{"compound": "Zn3WN4", "space_group": "Pmn21", "system": "Zn on W's site", "method": "HSE06", "(3-/4-) CTL above the VBM [eV]": 2.82, "(3-/4-) CTL below the CBM [eV]": 1.02}
{"compound": "Hg3CdS4", "space_group": "Pmn21", "system": "In on Cd's site", "method": "r2SCAN+rVV10 with HSE06 band edges", "(+/0) CTL above the VBM [eV]": 0.89, "(+/0) CTL below the CBM [eV]": 0.00}
{"compound": "tetragonal Zr2Pt2GaBi", "space_group": "I-42d", "system": "Bi vacancy (V_Bi)", "method": "r2SCAN with HSE06 band edges", "remark": "further charges may be stable", "(0/-) CTL above the VBM [eV]": 0.71, "(0/-) CTL below the CBM [eV]": 0.54, "(-/2-) CTL above the VBM [eV]": 0.90, "(-/2-) CTL below the CBM [eV]": 0.35, "(2-/3-) CTL above the VBM [eV]": 1.15, "(2-/3-) CTL below the CBM [eV]": 0.10}
{"compound": "Cu2Al2TeSe3", "space_group": "C2", "system": "Te vacancy", "method": "r2SCAN with HSE06 band edges", "(2+/0) CTL above the VBM [eV]": 0.65, "(2+/0) CTL below the CBM [eV]": 1.44, "(0/-) CTL above the VBM [eV]": 1.27, "(0/-) CTL below the CBM [eV]": 0.82, "(-/2-) CTL above the VBM [eV]": 1.88, "(-/2-) CTL below the CBM [eV]": 0.21}